Simulation summary

compound; case; theory; remark; initial-state Zn 1s binding-energy shift (relative to its element's mean in the defect-free film) [eV]; initial-state Zn 1s binding-energy shift (relative to the same atom without the defect) [eV]
amorphous In-Ga-Zn oxide (In:Ga:Zn = 5:1:3); "Zn atom (bonded to 5 O; 3.33 Å from the defect) at interstitial H (charge -1; as H on metal; nearest metals In at 1.9 Å, In at 1.9 Å, In at 2.5 Å, In at 2.8 Å and Zn at 3.3 Å)"; DFT (r2SCAN); "not checked against measurements; a learned potential made the glass; usually not the lowest form at this charge; without the cell's charged background, about 0.2 eV higher per unit of positive charge; with the core hole its sign may differ"; -0.12; 0.03